Simulation summary

rhombohedral CsKH₆SnO₆ (R3), (0001)-plane biaxial strain: +2%; GLLB-SC (remark: doubtful); orientationally averaged effective hole mass (harmonic average): 3.106 m_e